Calculations on a Zn atom (neighbours O at 1.88, 1.92, 1.98 and 2.11 Å; nearest metal Zn at 3.00 Å) in amorphous InGaZnO4 (cooled at 270 K/ps) (defect-free, quenched sample 7) with r2SCAN ΔSCF (remark: not checked against measurements; a learned potential made the glass) yield a Zn 2p binding energy relative to the average for zinc in the defect-free film of 0.00 eV.
Calculations on methoxytrimethylsilane adsorbed on methylated amorphous SiO2 (a model of SiOCH), with 2.8 Si-CH3 and 1.4 OH per nm² (1.45 nm² cell, gas at 10 Pa) with transition-state theory on rev-vdW-DF2//r2SCAN+rVV10 (remark: not checked against measurements; one patch of a glass that a learned potential made; the slab may have a lower form) yield a log10 θ_mol,eq (fractional, non-reactive) at 250 °C of -6.7.